Simulation summary

MgAgCaSr (No. 2) by DFT-r2SCAN → cell volume per atom 32 Å³ per atom